Calculated properties

We ran PBEsol on the Mn-Fe-Al compound MnFe<sub>4</sub>Al<sub>3</sub> (P4/mmm) and found that its formation energy is -0.26 eV atom⁻¹. We ran r2SCAN+D3(BJ)-ATM on VBr<sub>2</sub>I (Cmcm) and found that its density of electronic states g(E) within roughly 0.4 eV on either side of the Fermi level is 0.399 states/eV per atom, its spin polarization P close to the Fermi level is 98.81 % and its maximum local spin moment is 1.952 μB. We ran PBEsol on AlGaAsSb (Pmc2<sub>1</sub>) and found that its polycrystalline transverse sound velocity is 2.660 km s⁻¹ and its elastic-constant Debye temperature T<sub>D</sub> is 298.3 K. When CaFe2SiP (I4mm) is calculated with PBEsol+DMFT, the maximum long-time d-shell magnetic moment in the paramagnetic phase is 0.318 μB and the largest instantaneous d-shell magnetic moment is 1.681 μB. When a neutral vacant Cu site in La-Cu-Zn compound LaCu<sub>2</sub>Zn<sub>10</sub> (P-1) (26-atom cell) is calculated with BEEF-vdW, the density of electronic states g(E) within roughly 0.4 eV on either side of the Fermi level is 0.379 states/eV per atom. We ran r2SCAN on a neutral vacant Mo site (next to 2 Ta and 6 W) in Ta-W-Mo compound TaW<sub>5</sub>Mo<sub>6</sub> (Immm) (24-atom cell) and found that its mean radial displacement of the defect's first coordination shell (positive outward) is -0.035 angstrom and its max. displacement of host atoms is 0.087 angstrom. We ran LDA on a film with its surfaces parallel to the (001) planes of Y-Fe-Sn compound YFe<sub>4</sub>Sn<sub>6</sub> (about 9 Å thick (on the ordered crystal's own axes)) and found that its net spin moment is 0.51 μB per atom. We ran MVS on TaRuCoPt (Pmmm) and found that its density of electronic states g(E) within roughly 0.4 eV on either side of the Fermi level is 0.792 states/eV per atom. When the Mo-Pd compound MoPd<sub>8</sub> (I4/mmm) is calculated with TM, the density of electronic states g(E) within roughly 0.2 eV on either side of the Fermi level is 0.895 states/eV per atom. We ran HSE03 on an In dopant on a Pd site (site 4 of 5) in Ta-Fe-Pd compound TaFePd<sub>14</sub> (P4/mmm) (1 in 28) and found that its density of electronic states g(E) within roughly 0.4 eV on either side of the Fermi level is 0.519 states/eV per atom, its spin polarization P close to the Fermi level is -15.42 %, its total spin magnetic moment of the cell is 8.891 μB and its maximum local spin moment is 3.816 μB. We ran r2SCAN+D4 on a neutral Sr vacancy in Ba2Sr6Au (Fm-3m) (36-atom cell) and found that its density of electronic states g(E) within roughly 0.4 eV on either side of the Fermi level is 1.138 states/eV per atom. We ran PET-OMat-S (machine-learned potential) on the Ta-V-Cr-Fe compound Ta<sub>8</sub>VCr<sub>3</sub>Fe<sub>4</sub> (P4/mmm) and found that its cell volume per atom is 14.6 A^3/atom.